Simulation summary

At the PBEsol level, the (11-20) TlGaPAs surface in P3m1, trigonal (6.1 Å thick film) shows an ionization energy of 5.17 eV.

At the r2SCAN level, the (010) TiSnO4 surface in Cmmm, orthorhombic (13.4 Å thick film) shows an ionization energy of 7.66 eV.

At the PBEsol level, a two-dimensional structure of W2S3Se in Cm, monoclinic (2-layer stack) (remark: doubtful) shows an ionization energy of 5.42 eV.

At the PBEsol level, the (11-20) BaAg2S2 surface in P-3m1, trigonal (8.6 Å thick film) shows an ionization energy of 4.05 eV.

According to PBE0@PBE, a two-dimensional structure of Sb4SeS5 in Cm, monoclinic (2-layer stack) (remark: doubtful) has an ionization energy of 5.65 eV.

At the vdW-DF2 level, the (11-20) MgSnN2 surface in P3m1, trigonal (5.2 Å thick film) shows an ionization energy of 5.25 eV.

According to PBE0@PBE, the (110) cubic AlAs surface (8.1 Å thick film) has an ionization energy of 6.14 eV. Experiment gives AlAs (F-43m) an ionisation energy of 6 eV.

According to MS2, the (110) surface of rock-salt SnTe in Fm-3m (4.5 Å film) has an ionization energy of 4.49 eV.